Computed values

[one-shot HSE06 on r2SCAN+rVV10 orbitals and geometries] free-standing (1̄11) slab of monoclinic (P21/c) ZrO₂ with 6 cation layers, with 2 H2O taken up on each face, doped with 1 La for Zr and 1 interstitial H per 44 Å² cell, dopants in the second cation layer (remark: the same calculation in r2SCAN+rVV10 missed its lab check): segregation energy, E(La at site) − E(La at slab centre) = -0.217 eV per La
[r2SCAN on HSE06 geometries] monoclinic zirconium dioxide, Y–Ti complex (Y_Zr–Ti_Zr), charge 0, spin 1/2, about C1 symmetry, nucleus: O with 3 Zr at 2.05 to 2.17 Å, 2.7 Å from the atom with the most spin (remark: a lower, rearranged state exists; in a test radical the isotropic part was over 25% off the all-electron value): ¹⁷O isotropic hyperfine coupling constant = -7.13 MHz, axial component of the ¹⁷O hyperfine tensor, (A∥ − A_iso)/2 = -7.82 MHz
[binary-encounter-Bethe (BEB) theory on G0W0 levels//ωB97X-D3(BJ)] gaseous AlH3(CO), name: carbonyltrihydridoaluminium (remark: not checked against measurements): σ_ion (total, electron impact, 12 eV) = 0.296 Å², σ_ion (total, electron impact, 15 eV) = 1.36 Å², σ_ion (total, electron impact, 20 eV) = 3.05 Å², σ_ion (total, electron impact, 30 eV) = 5.42 Å², σ_ion (total, electron impact, 50 eV) = 7.03 Å², σ_ion (total, electron impact, 70 eV) = 7.23 Å²
[LC-ωPBE-D3(BJ)/SMD//B3LYP-D4] the aqueous oxidation of the Si-Ge bond of SiH(GeH3)2-GeH3 (a cluster model of SiGe) by H2O2 with NH3, 3 further explicit waters, etchant at 1 mol/L, its parts already together, multistep oxidation (remark: this method missed its lab check; the change with temperature is unreliable; ωB97M-V's barriers for Ge and SiGe are far above those from measured etch rates): log₁₀(k_TST/s⁻¹) per bond (80 °C, [preassociated etchant] = 1 M) = -4.3
[harmonic transition-state theory on r2SCAN+rVV10//rev-vdW-DF2] ScSi(010) surface reaction cyclo[C(CH₃)(SiI)CHCHCHCH](ad) → cyclo[C(CH₃)(Si)CHCHCHCH](ad) + I(ad) (Sc/Si-terminated, axis convention c < a < b) (remark: the same calculation in rev-vdW-DF2 missed its lab check on barriers): log₁₀ of the forward rate constant kf (s⁻¹) at 200 °C = 12.1, log₁₀ of the forward rate constant kf (s⁻¹) at 300 °C = 12.2, log₁₀ of the forward rate constant kf (s⁻¹) at 400 °C = 12.3, common logarithm of the rate constant of the back reaction in s⁻¹ per site, at 300 °C and unit coverages = -11.6
[rev-vdW-DF2] atomic fluorine adsorbed on the silicon-terminated (110) surface of Mo₃Si, the most weakly bound atom of an adsorbed layer of 10.3 F atoms/nm² (7 per cell), with the others left on the surface, most stable site (remark: metastable, as a structure with another adatom moved lies lower): ν_min(F) (lowest of 3 modes, fixed host) = 151 cm-1, second lowest of the three F normal-mode frequencies in a rigid host = 170 cm-1, vibrational wavenumber of F in the frozen host (highest of its three modes) = 560 cm-1
[r2SCAN+rVV10] single antimony atom on the (100) face of platinum (remark: not checked against measurements): E_ads (vs. isolated atom, negative = bound) = -6.004 eV
[rev-vdW-DF2] β-phase Si₃N₄ (0001) surface with areal densities of 6.0 NH₂/nm² and 6.0 NH/nm², band of the antisymmetric Si-N stretch of NH bonded to two Si (mixed with the rock of NH2 bonded to Si; one mode per cell) at the reacting site after the step N-H* + Hf(NEtMe)4 → N-Hf(NEtMe)3* + HNEtMe, 1.5 nm² cell (remark: not checked against measurements; the product may have lower forms): IIR per cell (E ⊥ surface) = 2.2 km/mol
[LDA] polar orthorhombic HfO₂ (space group Pca2_1) with 6.25% of the cations replaced by Sr and 12.5% by Ta, stress-free, one quasi-random Hf26Ta4Sr2O64 cell, uniform polarization reversal with oxygen crossing the cation planes, through Pbcm (remark: not checked against measurements): activation barrier for ferroelectric switching = 146.3 meV per formula unit, total energy change on polarization reversal with the dopant configuration frozen = -1.3 meV per formula unit, spontaneous polarization Ps (half the switched charge along c) = 71.9 μC cm⁻²
[PBEsol on HSE06 geometries] GaAs (gallium arsenide), Co interstitial defect, charge +1, spin 1, about Td symmetry, nucleus: Ga with 4 As at 2.41 to 2.49 Å and 1 Co at 2.57 Å, 2.57 Å from the atom with the most spin, mean of 4 alike: integrated spin magnetization in the atom's Voronoi volume = 0.004 electrons
[LAK on r2SCAN geometries] amorphous In-Ga-Zn-O (In:Ga:Zn = 10:1:1), Ga atom (with a share of the trapped electrons; neighbours O at 1.85, 1.90 and 1.94 Å; nearest metal Ga at 2.67 Å; 1.68 Å from the defect) at an O vacancy (charge 0; the missing O was bonded to 2 Ga and 1 Zn; nearest metals Ga at 1.5 Å, Ga at 1.7 Å, Zn at 2.1 Å, Ga at 3.2 Å and In at 3.5 Å) (remark: such values missed their lab check; a learned potential made the glass; it may ionize in a larger cell): NQCC C_Q for Ga-71 = 18.3 MHz, electric-field-gradient (EFG) asymmetry η = 0.69
[r2SCAN] amorphous InGaO_x (In/Ga = 1/2), Ga atom (bonded to 5 O; 3.02 Å from the defect) at an O vacancy (charge 0; the missing O was bonded to 3 Ga; nearest metals Ga at 1.5 Å, Ga at 1.5 Å, Ga at 2.4 Å, Ga at 3.0 Å and Ga at 3.0 Å) (remark: not checked against measurements; a learned potential made the glass; with the core hole its sign may differ): Ga 1s binding energy shift in the initial-state approximation, relative to the Ga mean in the pristine film = 0.25 eV, initial-state chemical shift of the Ga 1s XPS binding energy from the same atom's defect-free value = -0.04 eV
[r2SCAN+rVV10] parallel GaS bilayer along the AbbA BccB → AbbA CaaC sliding path, under a vertical pressure of 8 GPa, sites lettered from the bottom, anions in capitals (remark: not checked against measurements; the shear stress is rough): theoretical shear strength for interlayer slip = 1520 MPa
[DD-PBE0 on HSE06 geometries] A-lanthana, vacancy–F complex (v_O–F_O), charge -2, spin 3/2, on the O site with 6 La at a mean 2.73 Å and the O site with 4 La at a mean 2.39 Å, about Cs symmetry, nucleus: O with 4 La at 2.30 to 2.43 Å, 2.43 Å from the atom with the most spin, mean of 2 alike (remark: the ground state is unsure): ¹⁷O isotropic hyperfine coupling constant = -1.06 MHz, axial component of the ¹⁷O hyperfine tensor, (A∥ − A_iso)/2 = 1.04 MHz, CQ(¹⁷O) = -1.22 MHz, integrated spin magnetization in the atom's Voronoi volume = 0.124 electrons
[HSE06 ΔSCF on r2SCAN+rVV10 geometries] hydroxylated w-ZnO(0001) with a bridging OH coverage of 5.6 nm⁻², C atom (in C5H13InNO; bonded to 3 H and N; one of 2 alike) of the adsorbed product of the step O-InMe(dmp)* + H2O → O-In(OH)(dmp)* + CH4 (earlier: InMe2(dmp) binds at O-H and loses Me as CH4; dmp = 3-dimethylaminopropyl), coverage 0.92 per nm² (remark: its lab check passed, but had no case like this; the slab has an unscreened polarization field; the slab's own field lowers the top's lines by roughly 0.2 eV against the substrate's; the product may have lower forms): C 1s core-level binding energy (CLBE, from the surface's pre-adsorption vacuum level, aligned to one measured peak) = 289.35 eV
[r2SCAN on an unrelaxed geometry taken from a crystal] gaseous V2(OiPr)8, from the crystal with space group P-1, 1 formula unit per primitive cell: energy of the broken-symmetry S = 0 state relative to the S = 1 state = 1.0 kJ/mol, S = 0 state energy relative to S = 1 = 125 kJ mol⁻¹, S = 2 state energy relative to S = 1 = 318 kJ mol⁻¹, S = 3 state energy relative to S = 1 = 652 kJ mol⁻¹
[r2SCAN] amorphous In-Ga-Zn oxide (In:Ga:Zn = 3:2:1), O atom (bonded to 1 In and 2 Ga; 3.03 Å from the defect) at an O vacancy holding two H (charge 0; as two H on metals; the missing O was bonded to 2 In, 1 Ga and 1 Zn; nearest metals Zn at 1.7 Å, Ga at 2.0 Å, In at 2.8 Å, In at 2.8 Å and In at 3.2 Å) (remark: such values missed their lab check; a learned potential made the glass; includes a lasting rearrangement of the glass): ¹⁷O quadrupole coupling constant (C_Q) = 6.29 MHz, electric-field-gradient (EFG) asymmetry η = 0.43
[r2SCAN+rVV10] H/Ge(110) surface, H-covered everywhere but the reaction site, reaction PH2* + H* → PH* + H2(g) (elimination from an adsorbed fragment; the group's H leaves with the other site's H) at two bonded surface atoms (Ge-PH2 and Ge-H), 1.36 nm² cell (remark: not checked against measurements; the path's product lies well above the lowest): net reaction energy to the desorbed, separated products = 1.99 eV, energy of reaction to the adsorbed products (desorption not included) = 1.95 eV, energy cost of desorbing the gaseous product from the surface = 0.04 eV
[r2SCAN] amorphous In-Zn oxide (In:Zn = 1:3), In atom (bonded to 6 O; 3.69 Å from the defect) at interstitial H (charge -1; as a hydroxyl; nearest metals Zn at 2.3 Å, Zn at 2.4 Å, Zn at 2.4 Å, In at 2.7 Å and Zn at 2.8 Å) (remark: such values missed their lab check, which had only other elements; a learned potential made the glass; it may ionize in a larger cell; metals trap two of the electrons, and in HSE06 such forms are almost never as stable as charge +1; includes a lasting rearrangement of the glass): ¹¹⁵In quadrupole coupling C_Q (eQV_zz/h) = 308 MHz, electric-field-gradient (EFG) asymmetry η = 0.17
[r2SCAN+rVV10] pristine cobalt (0001) substrate, W atom (in C4O4W; bonded to 4 C, and to 3 Co of the surface) of the adsorbed product of the step W(CO)5* → W(CO)4* + CO* (earlier: W(CO)6 dissociates at its bond to CO), coverage 1.19 per nm² (remark: the product may have lower forms): W-C bond length (min) = 1.98 angstrom, maximum bond distance r_max(W–C) = 2.09 angstrom, length of the shortest bond from tungsten to surface cobalt = 2.53 angstrom, max. W-Co bond length (adsorbate-substrate) = 2.60 angstrom, height above the topmost non-hydrogen atom of the adsorbate-free surface = 2.1 angstrom
[rev-vdW-DF2] pristine (110) facet of Ta, ordered monolayer of the phosphonic acid C11H23O3P (R-PO(OH)2 → RPO3H* + ½ H2, R = undec-10-enyl), 4.35 molecules per nm², 1 per cell (remark: this kind of calculation missed its lab check): monolayer thickness (top atom of the uncoated surface to top atom of the molecules, excluding H) = 14.1 angstrom
[r2SCAN] InN (indium nitride), Si substitutional on In, charge +1: smallest eigenvalue of the on-site force-constant matrix of Si = 23.9 eV/Å², on-site force constant of Si along the intermediate principal axis = 23.9 eV/Å², Si self-force constant along the stiffest principal axis = 24.1 eV/Å²
[RPBE on r2SCAN geometries] NbN in P-6m2, Rh migration by the vacancy mechanism, on Nb's site, paired with a vacancy of Nb, rich limits set by the pure elements or spontaneous vacancies, ignoring other compounds (remark: the same calculation in r2SCAN missed its lab check; diffusion in real samples may be far faster): diffusion activation energy at the equilibrium vacancy concentration under Nb-rich conditions = 5.00 eV, diffusion activation energy at the equilibrium vacancy concentration under N-rich conditions = 3.09 eV
[HSE06 on r2SCAN geometries] amorphous InGaO_x (In/Ga = 3/1), O atom (bonded to 4 In; 3.65 Å from the defect) at an O vacancy (charge +2; the missing O was bonded to 4 In; nearest metals In at 2.1 Å, In at 2.2 Å, In at 2.4 Å, In at 2.6 Å and In at 3.5 Å) (remark: such values missed their lab check; a learned potential made the glass; the structure isn't a minimum in HSE06; the sign means little, as η is near 1): ¹⁷O quadrupole coupling constant (C_Q) = -1.96 MHz
[r2SCAN on HSE06 geometries] alpha-quartz silica in No. 154, N–Hf complex (N_O–Hf_Si), charge +2, spin 1/2, about C1 symmetry, nucleus: O with 1 N at 1.32 Å and 1 Si at 1.74 Å, 1.32 Å from the atom with the most spin: CQ(¹⁷O) = -12.8 MHz, integrated spin magnetization in the atom's Voronoi volume = 0.283 electrons
[rev-vdW-DF2 on r2SCAN+rVV10 geometries] one F atom on free-standing graphene with a divacancy rebuilt as three pentagons and three heptagons, at the transition state for passing through (remark: bonds of the sheet break open; the spin state depends on the k-mesh): net magnetic moment = 0.00 μB
[HSE06] antiferrodistortive STO, Hg substitutional on Ti, net spin 0 μB at charge 0 and 1 μB at charge -1, in a metastable form at charge 0 (remark: one charge is never the lowest (negative U); depends on the cell's size; may include a distortion of the host itself; such values missed their lab check): reorganization energy in charge state 0, from the optimized geometry of charge state -1 = 1.04 eV, Huang-Rhys parameter for charge state 0, from the relaxed geometry of charge state -1 = 24, effective phonon energy ħΩ in charge state 0, along the 0/-1 configuration coordinate = 36 meV, reorganization energy in charge state -1, from the optimized geometry of charge state 0 = 1.25 eV, Huang-Rhys parameter for charge state -1, from the relaxed geometry of charge state 0 = 28, effective phonon energy ħΩ in charge state -1, along the 0/-1 configuration coordinate = 38 meV
[ωB97M-V/SMD//B3LYP-D4 with no outer waters] the aqueous equilibrium [Cu(C5H7O2)(H2O)4]⁺ + C5H7O2⁻ ⇌ [Cu(C5H7O2)2(H2O)2] + 2 H2O, ligand, in any protonation state: acetylacetonate (remark: this method missed its lab check; the method's mean absolute error on like measurements is 9.3 log units): log10 of the association constant at 25 °C = 14.0, standard reaction Gibbs energy at 25 °C = -79.7 kJ mol⁻¹
[DD-r2SCAN] monoclinic hafnia in No. 14, W–Sc complex (W_Hf–Sc_Hf), in its lowest form at each charge (remark: the supercell may bias an open shell's anisotropy; not checked against measurements): minimum principal component of the elastic dipole tensor for q = 0 (positive = expansive) = -8.6 eV, intermediate eigenvalue of the elastic dipole tensor in charge state 0 (positive for lattice expansion) = -6.1 eV, elastic dipole tensor, max. principal value (q = 0, > 0 for expansion) = -4.3 eV
[LAK on r2SCAN geometries] amorphous In-Ga-Zn-O (In:Ga:Zn = 1:4:1), Ga atom (bonded to 4 O; 3.33 Å from the defect) at interstitial H (charge -1; as a hydroxyl; nearest metals Ga at 2.4 Å, Ga at 2.5 Å, In at 2.5 Å, Ga at 3.3 Å and Ga at 3.5 Å) (remark: such values missed their lab check; a learned potential made the glass; the structure isn't a minimum in HSE06; metals trap two of the electrons, and in HSE06 such forms are almost never as stable as charge +1; includes a lasting rearrangement of the glass): NQCC C_Q for Ga-71 = 19.4 MHz
[harmonic transition-state theory on r2SCAN+rVV10//rev-vdW-DF2] surface reaction TaI₅* → TaI₄* + I* on silicon-terminated TaSi₂(101̄2) precovered with 6.5 CH₃/nm², 1.53 nm² cell (remark: the same calculation in rev-vdW-DF2 missed its lab check on clean surfaces' barriers; the surface itself rearranges; an adsorbed state may be short-lived; may be too fast, as any rise to the separated fragments isn't counted): log₁₀ of the forward rate constant kf (s⁻¹) at 200 °C = 10.5, log₁₀ of the forward rate constant kf (s⁻¹) at 300 °C = 10.8, log₁₀ of the forward rate constant kf (s⁻¹) at 400 °C = 11.1
[rev-vdW-DF2] bare silicon (001) surface with a 2×1 reconstruction, band of the bend of SiH bonded to three Si (2 modes per cell) at the reacting site after the step Ge2H6(g) → Ge2H5* + H* (at neighbouring atoms of two dimers in one row (bare Si and bare Ge)), 2.4 nm² cell (remark: not checked against measurements; the product may have lower forms): IIR per cell (E ⊥ surface) = 0.2 km/mol